Computed values

Formula  Space group  System  Method  Result
CHfNTi  P4/mmm, No. 123  +2% biaxial strain in (001), no Poisson relaxation  DFT (PBE)  mean nearest-neighbour distance 2.205 angstrom; distance from hafnium to the closest atom in its first coordination shell 2.205 angstrom; longest center-to-vertex distance in the Hf coordination polyhedron 2.295 angstrom
Al<sub>2</sub>GaInO<sub>6</sub>  R3, No. 146  +1.6% biaxial strain in (0001), no Poisson relaxation  DFT-LDA  effective mass of electrons 0.26 m₀
BrKO<sub>3</sub>  R3m, No. 160  -  DFT (PBEsol)  directional harmonic mean hole mass ⟨1/m<sub>h</sub>*⟩⁻¹ 1.284 m₀
GeN<sub>2</sub>OSi  P2<sub>1</sub>, No. 4  +1.2% isotropic strain within the (001) plane  DFT (PBEsol)  longest center-to-vertex distance in the Ge coordination polyhedron 1.845 angstrom; perpendicular strain ε<sub>⊥</sub> along the (001) normal -0.723 %